Simulation summary

Formula; System; Functional; Remark; (0/-1) charge transition level above the a-Y2O3 VBM [eV]
interstitial H near the interface of amorphous Y2O3 on amorphous SiO2; 5.6 Å into the amorphous Y2O3 from interface 2, bonded to 1 O + 1 Y at charge +1, bonded to 4 Y at charge -2; DFT (r2SCAN); "one site in one model; a metastable level in HSE06; the H stays a proton, with its electrons on the stack's own atoms; its depth differs with its charge; the same calculation in HSE06 missed its lab check"; 1.01